Simulation summary

Crystal, Case, Theory, Remark, Result
Si(001)-(2×1):H, "reaction GeH3SiH3(g) + H* → SiH3* + GeH4(g) (exchange with a surface group; the two bonds swap partners) at a surface Ge atom next to Ge, calculated in a cell of 2.36 square nanometers", transition-state theory on RPBE//r²SCAN+rVV10, not checked against measurements, log10 of the reaction rate per free site (s⁻¹) from the gas phase at 1 Torr and 400 °C -15.3; log10 of the reaction rate per free site (s⁻¹) from the gas phase at 1 Torr and 600 °C -11.1; log10 of the reaction rate per free site (s⁻¹) from the gas phase at 1 Torr and 800 °C -8.4; log10 of the reaction rate per free site (s⁻¹) from the gas phase at 1 Torr and 1000 °C -6.5
clean GaAs(110), "reaction SiH4(g) → SiH3* + H* (dissociative adsorption; SiH3 goes to the As atom and H to the Ga atom) at two bonded surface atoms (bare Ga and bare As), 1.35 nm² cell", transition-state theory on r²SCAN+rVV10, this method missed its lab check on barriers; a lower path may exist, log10 of the reaction rate per free site in s⁻¹ from the gas at 1 Torr and 400 °C -3.3; log10 of the reaction rate per free site in s⁻¹ from the gas at 1 Torr and 550 °C -2.0; log10 of the reaction rate per free site in s⁻¹ from the gas at 1 Torr and 700 °C -1.2; log10 of the rate constant in s⁻¹ from the adsorbed state at 400 °C 3.5; log10 of the rate constant in s⁻¹ from the adsorbed state at 550 °C 5.1; log10 of the rate constant in s⁻¹ from the adsorbed state at 700 °C 6.2
a-HfO₂ with 6.7 F/nm², "ligand transfer F* + SiHCl(CH3)2 → H* + SiFCl(CH3)2, which hands H to a top Hf atom (originally bonded to 5 F and 1 O), simulation cell with a 1.19 nm² cross-section parallel to the surface", transition-state theory on rev-vdW-DF2//r²SCAN+rVV10, "r2SCAN+rVV10 missed its lab check on barriers; a higher saddle may lie on the way; one patch of a glass that a learned potential made; the barrier may be largely the molecule's release from another site; the products lie above the transition state; the surface is metastable, as it has a lower form", log10 of the reaction rate per free site (s⁻¹) from the gas at 1 Torr and 150 °C -7.5; log10 of the reaction rate per free site (s⁻¹) from the gas at 1 Torr and 250 °C -6.1; log10 of the reaction rate per free site (s⁻¹) from the gas at 1 Torr and 350 °C -5.1; log10 of the rate constant (s⁻¹) from the adsorbed state at 150 °C -4.9; log10 of the rate constant (s⁻¹) from the adsorbed state at 250 °C -1.7; log10 of the rate constant (s⁻¹) from the adsorbed state at 350 °C 0.4
α-cristobalite SiO₂(101) slab terminated by 4.9 single Si–OH groups per nm² of surface, "etch step (*O)Si(OH)3 + H3PO4(g) → *OH + Si(OH)3(OPO(OH)2)(g) (H3PO4 breaking the last Si-O back bond; once the site has reacted with 2 H2O), computational cell spanning 1.63 nm² in the surface plane", transition-state theory on rev-vdW-DF2//r²SCAN+rVV10, r2SCAN+rVV10 missed its lab check on barriers, log10 of the reaction rate per free site in s⁻¹ from the gas phase at 1 Torr and 250 °C -6.6; log10 of the reaction rate per free site in s⁻¹ from the gas phase at 1 Torr and 600 °C -4.3; log10 of the rate constant in s⁻¹ for reaction from the adsorbed state at 25 °C -18.3; log10 of the rate constant in s⁻¹ for reaction from the adsorbed state at 250 °C -5.3; log10 of the rate constant in s⁻¹ for reaction from the adsorbed state at 600 °C 1.7
Cl-passivated Si(001)-(2×1) with +3.0% biaxial in-plane strain, "reaction H2(g) + Cl* → H* + HCl(g) (exchange with a surface group; the two bonds swap partners) at a surface Si atom, cell cross-section 2.51 nm² parallel to the surface", transition-state theory on ωB97M-V//r²SCAN+rVV10, not checked against measurements, log10 of the reaction rate per free site in s⁻¹ from the gas at 1 Torr and 400 °C -10.4; log10 of the reaction rate per free site in s⁻¹ from the gas at 1 Torr and 600 °C -7.0; log10 of the reaction rate per free site in s⁻¹ from the gas at 1 Torr and 800 °C -4.9; log10 of the reaction rate per free site in s⁻¹ from the gas at 1 Torr and 1000 °C -3.4
bare β-Si3N4(10-10), "etch step CH3Cl(g) → CH3 (on 1 N) + Cl (on 1 Si), with the surface's N-Si parted (CH3Cl breaking its C-Cl bond), 1.32 nm² cell", transition-state theory on HSE06-D3(BJ)//r²SCAN+rVV10, not checked against measurements, log10 of the reaction rate per free site in s⁻¹ from the gas phase at 1 Torr and 600 °C 4.4; log10 of the rate constant in s⁻¹ for reaction from the adsorbed state at 25 °C 0.8; log10 of the rate constant in s⁻¹ for reaction from the adsorbed state at 250 °C 5.6; log10 of the rate constant in s⁻¹ for reaction from the adsorbed state at 600 °C 8.2
GaN(0001)-(2×2):H with N adatoms, "reaction Al(CH3)3(g) + H* → Al(CH3)2* + CH4(g) (exchange with a surface group; the molecule's C atom bonds to the surface group's H atom, and the rest of the molecule stays on the surface) at a surface N adatom, cell cross-section 1.05 nm² parallel to the surface", transition-state theory on r²SCAN+rVV10, not checked against measurements; a lower path may exist, log10 of the reaction rate per free site in s⁻¹ from the gas at 1 Torr and 700 °C 0.9; log10 of the reaction rate per free site in s⁻¹ from the gas at 1 Torr and 900 °C 0.9; log10 of the reaction rate per free site in s⁻¹ from the gas at 1 Torr and 1100 °C 0.9; log10 of the rate constant in s⁻¹ from the adsorbed state at 700 °C 8.2; log10 of the rate constant in s⁻¹ from the adsorbed state at 900 °C 9.0; log10 of the rate constant in s⁻¹ from the adsorbed state at 1100 °C 9.6
bare Si(001)-2×1 surface, "reaction SiH3CH3(g) → SiH2CH3* + H* (dissociative adsorption; SiH2CH3 goes to the Sb atom and H to the Si atom) at the two atoms of one dimer (bare Si and bare Sb), cell cross-section 2.36 nm² parallel to the surface", transition-state theory on r²SCAN+rVV10, this method missed its lab check on barriers, log10 of the reaction rate per free site in s⁻¹ from the gas at 1 Torr and 400 °C -0.6; log10 of the reaction rate per free site in s⁻¹ from the gas at 1 Torr and 600 °C 0.1; log10 of the reaction rate per free site in s⁻¹ from the gas at 1 Torr and 800 °C 0.5; log10 of the reaction rate per free site in s⁻¹ from the gas at 1 Torr and 1000 °C 0.9; log10 of the rate constant in s⁻¹ from the adsorbed state at 400 °C 7.1; log10 of the rate constant in s⁻¹ from the adsorbed state at 600 °C 8.3
clean amorphous InGaZnO₄ surface, "etch step *In + *OH + HF(g) → *In-F + H2O(g) (HF turning OH into H2O, with its F going to In; once the site has reacted with 1 HF), simulation cell with a 1.16 nm² cross-section parallel to the surface", transition-state theory on rev-vdW-DF2//r²SCAN+rVV10, not checked against measurements; one patch of a glass that a learned potential made; the products lie above the transition state, log10 of the reaction rate per free site (s⁻¹) from the gas at 1 Torr and 250 °C 4.0; log10 of the reaction rate per free site (s⁻¹) from the gas at 1 Torr and 600 °C 3.3; log10 of the rate constant (s⁻¹) from the adsorbed state at 25 °C 8.9; log10 of the rate constant (s⁻¹) from the adsorbed state at 250 °C 10.1; log10 of the rate constant (s⁻¹) from the adsorbed state at 600 °C 10.7
adsorbate-free TiN(100), "etch step *Ti + *NH2 + HBr(g) → *Ti-Br + NH3(g) (HBr turning NH2 into NH3; once the site has reacted with 2 HBr), simulation cell with a 1.16 nm² cross-section parallel to the surface", transition-state theory on RPBE//r²SCAN+rVV10, not checked against measurements; a barrierless path may exist, "log10 of the reaction rate per free site (s⁻¹) from the gas at 1 Torr and 600 °C 1.0; log10 of the rate constant of crossing the barrier in s⁻¹ from the start of the path, 25 °C 4.3; log10 of the rate constant of crossing the barrier in s⁻¹ from the start of the path, 250 °C 8.0"
4H-SiC(0001) with single-bilayer steps and hydrogen passivation everywhere but the reaction site, "reaction SiHCl3(g) → SiCl3* + H* (dissociative adsorption; SiCl3 goes to the C atom and H to the Si atom) at an atom of a step's edge and the lower terrace's nearest (bare C and bare Si), cell cross-section 2.62 nm² parallel to the surface", transition-state theory on r²SCAN+rVV10, this method missed its lab check on barriers, log10 of the reaction rate per free site in s⁻¹ from the gas at 1 Torr and 1100 °C 1.6; log10 of the reaction rate per free site in s⁻¹ from the gas at 1 Torr and 1350 °C 1.6; log10 of the reaction rate per free site in s⁻¹ from the gas at 1 Torr and 1600 °C 1.7; log10 of the rate constant in s⁻¹ from the adsorbed state at 1100 °C 10.8
bare Ge(001)-2×1 surface, "reaction PH3(g) → PH2* + H* (dissociative adsorption) at neighbouring atoms of two dimers in one row (bare Ge and bare Ge), cell cross-section 2.56 nm² parallel to the surface", transition-state theory on rev-vdW-DF2//r²SCAN+rVV10, r2SCAN+rVV10 missed its lab check on barriers, log10 of the reaction rate per free site in s⁻¹ from the gas at 1 Torr and 300 °C 3.4; log10 of the reaction rate per free site in s⁻¹ from the gas at 1 Torr and 400 °C 3.3; log10 of the reaction rate per free site in s⁻¹ from the gas at 1 Torr and 500 °C 3.1; log10 of the rate constant in s⁻¹ from the adsorbed state at 300 °C 7.3; log10 of the rate constant in s⁻¹ from the adsorbed state at 400 °C 8.0; log10 of the rate constant in s⁻¹ from the adsorbed state at 500 °C 8.6
Al₀.₅Ga₀.₅As(110) clean surface, "reaction AsH3(g) → AsH2* + H* (dissociative adsorption; AsH2 goes to the Ga atom and H to the As atom) at two bonded surface atoms (bare Ga and bare As), cell cross-section 1.36 nm² parallel to the surface", transition-state theory on r²SCAN+rVV10, this method missed its lab check on barriers; one random arrangement of the alloy, log10 of the reaction rate per free site in s⁻¹ from the gas at 1 Torr and 400 °C -1.6; log10 of the reaction rate per free site in s⁻¹ from the gas at 1 Torr and 550 °C -0.8; log10 of the reaction rate per free site in s⁻¹ from the gas at 1 Torr and 700 °C -0.2; log10 of the rate constant in s⁻¹ from the adsorbed state at 400 °C 4.1; log10 of the rate constant in s⁻¹ from the adsorbed state at 550 °C 5.6; log10 of the rate constant in s⁻¹ from the adsorbed state at 700 °C 6.7
m-ZrO₂(001) surface hydroxylated with 7.5 bridge-bonded OH per nm², "reaction O-HfCl3* + H2O → O-HfCl2(OH)* + HCl (co-reactant's ligand exchange; following O-H* + HfCl4 → O-HfCl3* + HCl; the grafted Hf is bonded to two O and one OH of the surface), cell cross-section 1.07 nm² parallel to the surface", transition-state theory on r²SCAN+rVV10, this method missed its lab check on barriers; a higher saddle may lie on the way; a lower path may exist; other bonds change too; the barrier may be largely the molecule's release from another site; the products lie above the transition state, log10 of the reaction rate per free site in s⁻¹ from the gas at 1 Torr and 300 °C 3.3; log10 of the reaction rate per free site in s⁻¹ from the gas at 1 Torr and 400 °C 2.9; log10 of the rate constant in s⁻¹ from the adsorbed state at 100 °C 0.0; log10 of the rate constant in s⁻¹ from the adsorbed state at 200 °C 2.5; log10 of the rate constant in s⁻¹ from the adsorbed state at 300 °C 4.2; log10 of the rate constant in s⁻¹ from the adsorbed state at 400 °C 5.3
MgF₂ (110), "ligand transfer F* + SiCl2(CH3)2 → Cl* + SiFCl(CH3)2, which hands Cl to a top Mg atom (originally bonded to 5 F), simulation cell with a 1.58 nm² cross-section parallel to the surface", transition-state theory on r²SCAN+rVV10, this method missed its lab check on barriers, log10 of the reaction rate per free site (s⁻¹) from the gas at 1 Torr and 150 °C 1.1; log10 of the reaction rate per free site (s⁻¹) from the gas at 1 Torr and 250 °C 0.9; log10 of the reaction rate per free site (s⁻¹) from the gas at 1 Torr and 350 °C 0.8; log10 of the rate constant (s⁻¹) from the adsorbed state at 150 °C 1.1; log10 of the rate constant (s⁻¹) from the adsorbed state at 250 °C 3.2; log10 of the rate constant (s⁻¹) from the adsorbed state at 350 °C 4.6
clean amorphous Al₂O₃ surface, "ligand transfer O* + SO2Cl2 → O-SO2Cl* + Cl*, which hands Cl to a top Al atom (originally bonded to 3 O), simulation cell with a 1.11 nm² cross-section parallel to the surface", transition-state theory on ωB97M-V//r²SCAN+rVV10, not checked against measurements; a higher saddle may lie on the way; one patch of a glass that a learned potential made, log10 of the reaction rate per free site (s⁻¹) from the gas at 1 Torr and 150 °C 1.5; log10 of the reaction rate per free site (s⁻¹) from the gas at 1 Torr and 250 °C 1.3; log10 of the reaction rate per free site (s⁻¹) from the gas at 1 Torr and 350 °C 1.3; log10 of the rate constant (s⁻¹) from the adsorbed state at 150 °C 4.2; log10 of the rate constant (s⁻¹) from the adsorbed state at 250 °C 6.1; log10 of the rate constant (s⁻¹) from the adsorbed state at 350 °C 7.3